Computed values

At the r2SCAN+rVV10 level, a (110)-oriented surface of Ti-Mn-Ir-Sn compound TiMnIrSn (space group F-43m) (4.4 Å thick) (remark: doubtful) shows a WF of 4.45 eV.
According to optPBE-vdW, a Ti-on-Cr substitution (TiCr) (next to 2 Br and 4 Te) in a sheet of Cr2Te2BrI (sublattice concentration 1/12) (remark: doubtful) has a WF of 5.39 eV.
At the r2SCAN meta-GGA level, a (110)-oriented surface of Ir-Rh-Zn-Ga compound IrRhZnGa (space group F-43m) (6.3 Å thick) shows a WF of 4.85 eV.
According to r2SCAN meta-GGA, the (010) surface of Zr5C4N (space group Immm) (9.3 Å film) has a WF of 3.42 eV.
At the DFT (PBEsol) level, a (11-20)-oriented O3-NaTiS2 surface (6.9 Å thick) shows a WF of 3.77 eV.
At the HSE06 hybrid DFT level, a (100)-oriented surface of hafnium niobium carbide Hf4NbC5 (space group I4/m) (3.6 Å thick) shows a WF of 3.86 eV.
At the r2SCAN meta-GGA level, the (10-10) surface of YRu2 (space group P63/mmc) (13.5 Å film) shows a WF of 3.00 eV.
According to r2SCAN meta-GGA, a vanadium-on-Mo substitution (site 3 of 3) in a sheet of W2Mo3S2Se8 (sublattice concentration 1/6) (remark: doubtful) has a WF of 5.56 eV.
According to r2SCAN meta-GGA, a (100)-oriented surface of vanadium oxide VO2 (space group Cmcm) (8.4 Å thick) has a WF of 5.43 eV. Measurements on VO2 (P21/c) find a work function of 4.81 eV.
At the DFT (PBEsol) level, a (11-20)-oriented surface of Ni-Ag-Al compound Ni2AgAl3 (space group P3m1) (4.2 Å thick) shows a WF of 4.48 eV.
According to HISS, a (010)-oriented surface of lanthanum nickel germanide La3Ni3Ge2 (space group Cmcm) (10.3 Å thick) has a WF of 2.32 eV.
According to HSE06 hybrid DFT, a (10-10)-oriented surface of Fe-Sn compound Fe3Sn (space group P63/mmc) (9.3 Å thick) (remark: doubtful) has a WF of 4.42 eV.
According to r2SCAN meta-GGA, the (010) surface of In2GeTe6 (space group C2/c) (13.4 Å film) has a WF of 4.83 eV.
According to SCAN+rVV10, the (110) surface of Mg4La2PtAg (space group Amm2) (9.7 Å film) has a WF of 3.56 eV.
At the DFT (PBEsol) level, a Ti-on-Mn substitution (TiMn) in a sheet of MnAsSe4 (doped with 25% titanium) shows a WF of 5.34 eV.
At the r2SCAN+rVV10 level, the (001) surface of Pd2AsSe (space group P21/c) (11.4 Å film) shows a WF of 5.09 eV.
At the DFT (PBEsol) level, a film, in (010) orientation, of titanium tantalum oxide TiTaO4 (thickness ≈ 11 Å, indices referred to the ordered cell, S substituted for the outermost O) shows a WF of 5.18 eV.
According to DFT (PBEsol), a (010)-oriented Sc3AsTe surface (space group P21/m) (3.9 Å thick) has a WF of 3.43 eV.
According to HSE06 hybrid DFT, the (10-10) surface of CaY2Cu6 (space group P6/mmm) (12.5 Å film) has a WF of 3.60 eV.
According to r2SCAN meta-GGA, a film, in (100) orientation, of lanthanum platinum gold silicide LaPtAuSi2 (thickness ≈ 11 Å, indices referred to the ordered cell, Pd substituted for the outermost Au) has a WF of 3.95 eV.
According to SCAN+rVV10, a (10-10)-oriented surface of yttrium palladium gallium germanide Y3Pd2Ga3Ge (space group P-62m) (12.7 Å thick) has a WF of 3.30 eV.
According to HSE12s, the (10-10) surface of BaCu2Si (space group P63/mmc) (10.7 Å film) has a WF of 2.71 eV.
According to r2SCAN+D3(BJ), the (010) surface of Ta2NbW3 (space group Cmmm) (6.8 Å film) has a WF of 4.79 eV.
At the HSE12s level, a film, in (001) orientation, of Mg-Pd-Ga compound Mg2Pd2Ga3 (thickness ≈ 12 Å, indices referred to the ordered cell, Al substituted for the outermost Ga) shows a WF of 3.81 eV.